Simulation summary

We ran TASK on a C dangling bond (backed by three Si) near the interface of SiO2 on the polar faces of 4H-SiC (model 2) (1.0 Å into the 4H-SiC from interface 2, the C face, (000-1), of 4H-SiC against SiO2) (remark: one site in one model; the same calculation in HSE06 failed its lab check) and found that its ε(0/-1) − E_VBM, 4H-SiC is 1.22 eV.